Simulation summary

tungsten (#229), Si on W's site at the ⟨100⟩ edge dislocation, b = ⟨100⟩, line direction ⟨011⟩, slip plane (011), defect spacing of 8.9 Å along the line by PBEsol → nearest-neighbor distance of Si in the bulk 2.73 Å, Löwdin charge of Si in the bulk -0.28 e